Computed values

Within r²SCAN shifted to the HSE06 gap, calcium hexafluorosilicate (CaSiF6) in Fm-3m is found to have a long-wavelength limit of the optical refractive index n_∞ of 1.33, a high-frequency relative permittivity of 1.76, a real part of the complex refractive index at 589 nm of 1.33, an Abbe's number of 130, a threshold energy for direct absorption of 1 per micrometer of 10.59 eV and a computed energy difference ΔE (absorption onset minus band gap) of 0.87 eV.
Within r2SCAN, NbRh5Zn2 in I4/mmm is found to have a bulk elastic modulus of 227 GPa.